Calculated properties

* amorphous InGaZnO4 of low density (4.75 g/cm³), O atom (bonded to 1 In, 1 Ga and 2 Zn; 2.70 Å from the defect) at interstitial H (charge -1; as H on metal; nearest metals Zn at 1.6 Å, In at 2.1 Å, Zn at 2.1 Å, Ga at 3.0 Å and In at 3.2 Å): r²SCAN (remark: such values missed their lab check; a learned potential made the glass; usually not the lowest form at this charge) oxygen-17 quadrupolar coupling C_Q 2.91 MHz, EFG asymmetry parameter η 0.35